Formula  Symmetry  System  Functional  Remark  Heat of formation [eV/atom]
orthorhombic Y4SnPTe2  Imma, No. 74  C2/m chemical order, 46% hetero-pairs  HSE06 hybrid DFT  doubtful: it includes the strain energy of another functional's geometry  -1.51
rhombohedral Ti2NbCo6Ni3  R3m, No. 160  -  r2SCAN meta-GGA  -  -0.17
BaZn2Si  P63/mmc  -  DFT-LDA  doubtful: it includes the strain energy of another functional's geometry  -0.18
Cu3AgCd2Si2S4Te4  C2  -  DFT (PBEsol)  -  -0.28
tetragonal BeAg2F4  I-42m, No. 121  -  optB88-vdW  doubtful: it includes the strain energy of another functional's geometry  -2.08
tetragonal Fe7Pt2Ni5  P4/mmm, No. 123  -  DFT-LDA  doubtful: it includes the strain energy of another functional's geometry  0.00
tetragonal Ti5In11  P4mm, No. 99  -  mBEEF  doubtful: it includes the strain energy of another functional's geometry  -0.18
alpha-Mg2P2O7  P21/c  -  DFT (PBEsol)  -  -2.62
monoclinic TiPt2Se6  C2/m, No. 12  -  HSE06+D3(BJ)  doubtful: it includes the strain energy of another functional's geometry  -0.66
rhombohedral Sn6H12N3OP  R3m, No. 160  -  DFT (PBEsol)  doubtful: it includes the strain energy of another functional's geometry  0.23
monoclinic Ag2Sb2MnSe6  C2/c, No. 15  -  MACE-MPA-0 (machine-learned potential)  -  -0.25
rhombohedral MgCdSeTe  R3m, No. 160  -  PET-MAD-S 1.6 (machine-learned potential)  -  -0.97
orthorhombic GaBNP  Cmm2, No. 35  -  r²SCAN+D3(BJ)  -  -0.26
orthorhombic Cd3SnSe3Te  Amm2, No. 38  -  WC  -  -0.44
rhombohedral Al4B3P3As4  R3m, No. 160  -  r2SCAN meta-GGA  -  -0.19
tetragonal Ni4InSn2Sb  I4/mmm, No. 139  -  GAM  -  0.28